Compound, System, Functional, Remark, Result
the gas-phase reaction Se(NEt2)2 → Se(NHEt)(NEt2) + C2H4, -, ωB97M-V//PBE0-D3(BJ), not checked against measurements, "reaction enthalpy at 298 K 78.2 kJ/mol; ΔG (298 K, 1 bar) 26 kJ/mol; ΔG (500 K, 1 bar) -10 kJ/mol; ΔG (700 K, 1 bar) -45 kJ/mol"
(101)-oriented α-cristobalite SiO₂ with a single-silanol surface concentration of 4.9 × 10¹⁴ cm⁻², "Mo atom (in Cl2H2MoO2; bonded to 2 O and 2 Cl, and to O of the surface) of the adsorbed product of the step O-MoCl3(OH)* + H2O → O-MoCl2(OH)2* + HCl (earlier: MoCl5 binds at O-H and loses Cl as HCl, then H2O replaces the grafted group's Cl with OH, releasing HCl), adsorption density 0.61 nm⁻²", HSE06 ΔSCF on r2SCAN+rVV10 geometries, not checked against measurements; the product may have lower forms; about the mean of a spin-split line; functionals disagree widely; less sure for a transition metal in a compound, core-level Mo 3d5/2 binding-energy shift (relative to Mo bonded to 6 C in gaseous hexacarbonylmolybdenum) 4.43 eV
O vacancy in the vicinity of the a-InGaZnO₄/a-SiO₂ interface, "site with 1 Ga, 1 In and 1 Zn neighbors in amorphous InGaZnO₄, 3.1 Å away from interface 2", hybrid DFT (HSE06), one site in one model; shallow levels aren't counted; a lower structure may be missing, equilibrium charge state for E_F = E_VBM of a-InGaZnO₄ 2 e; charge state of lowest formation energy at the conduction band minimum of amorphous InGaZnO₄ 0.00 e
"trifluoroacetylacetone (enol) adsorbed on hydroxylated anatase TiO2(001), with 4.7 terminal OH per nm²", "not dissociated, surface concentration 0.78E14 cm-2", r2SCAN+rVV10, not checked against measurements; the real surface's reconstruction is left out, E_ad (negative values indicate attraction to the surface) -0.91 eV
"F adatom on H-terminated Ge(110), each top Ge atom bearing one H", 0.74/nm² coverage, HSE06-D3//r2SCAN+rVV10, "not checked against measurements; at best metastable, as a reacted form is lower in r2SCAN+rVV10; a bond of the surface opens", E_ad (negative values indicate attraction to the surface) -2.62 eV; adsorption energy relative to ½ F₂ -1.85 eV
(224̄3) twin–matrix interface in TaN (structure type WC), -, DFT (r2SCAN), not checked against measurements, grain-boundary energy γ_GB 3.345 J/m^2; interfacial excess volume per unit area 0.80 Å
amorphous InGaZnO_x (In/Ga/Zn molar ratio 4/1/1), "O atom (neighbours Zn at 1.99 Å (which has 3 O), In at 2.15 Å (6 O), In at 2.17 Å (6 O); 2.88 Å from the defect) at interstitial H (charge -1; as H on metal; nearest metals Zn at 1.6 Å, In at 1.8 Å, In at 3.0 Å, Ga at 3.2 Å and In at 3.2 Å)", LAK on r2SCAN geometries, such values missed their lab check; a learned potential made the glass; usually not the lowest form at this charge, ¹⁷O quadrupole coupling constant (C_Q) 2.29 MHz; asymmetry parameter η of the electric field gradient tensor 0.64
amorphous In-Ga-O with In:Ga = 1:2, "In atom (bonded to 5 O at 2.08 to 2.25 Å), quenched, defect-free, sample ID 2", HSE06 on r2SCAN geometries, "such values missed their lab check, which had only other elements; a learned potential made the glass", ¹¹⁵In nuclear quadrupole coupling constant (C_Q) -269 MHz